DFT results

compound; space group; system; method; remark; log10 of the equilibrium concentration of dissolved F in atoms per host atom at 100 °C; log10 of the equilibrium concentration of dissolved F in atoms per host atom at 400 °C; log10 of the equilibrium concentration of dissolved F in atoms per host atom at 800 °C
zirconium carbide (ZrC); Fm-3m; F(i) center, F kicks out one C and occupies its site, HF and H2 partial pressures of 1 bar each, neglecting compound formation; PBEsol on rescaled r2SCAN geometries; not checked against measurements; -31.7; -19.1; -13.1
vanadium (V); Im-3m; one fluorine atom captured by a single vacancy, equilibrium vacancies, 1 bar HF + 1 bar H2, compound formation excluded; r²SCAN; "not checked against measurements; run without spin, though r2SCAN would give the crystal moments"; -25.2; -15.7; -11.2